Compound, Case, Method, Remark, "Pd 3d5/2 binding energy (referenced to the Fermi level, calibrated to one measured line) [eV]", Pd 3d5/2 chemical shift referenced to the substrate's own Pd 3d5/2 line [eV]
bare Pd(111), "surface Pd atom (bonded to 9 Pd, and to C of the adsorbate; level with the adsorbate-free surface's top heavy atom; Pd-Pd 2.67 to 2.89 Å, Pd-adsorbate C 2.07 Å) beside intact adsorbed Ru(EtCp)2, coverage 0.95 per nm²", PBEsol ΔSCF on r2SCAN+rVV10 geometries, "its lab check passed, but had no case like this; partly dissociated, with a bond stretched by over 18%", 335.69, 0.60